We ran r2SCAN+rVV10//rev-vdW-DF2 on N(CH3)2 adsorbed on Mo(111) (remark: the same calculation in rev-vdW-DF2 missed its lab check) and found that its ΔE_form with CH4, NH3 and H2 gases as the energy reference is 0.58 eV. When atomic H adsorbed on Ru(0001) is calculated with RPBE//rev-vdW-DF2 (remark: the same calculation in rev-vdW-DF2 missed its lab check), the formation energy referenced to gas-phase H2 is -0.47 eV. We ran DD-PBE0 on Cl_i in low-density a-InGaZnO4 (ρ = 4.75 g/cm³) (at a site where it relaxes in charge state -1 to a chloride ion with one Cl–Zn bond of 2.28 Å and two Cl–In bonds of 2.83 and 2.98 Å, Fermi level at the CBM, relative to ½Cl2) (remark: a learned potential made the glass; not checked against measurements; one site in one model) and found that its formation energy in charge state -1 is -2.59 eV.